According to PBEsol, ZrPS (C2/m) has a N(E) within ~0.4 eV of E_F of 0.182 states/eV per atom.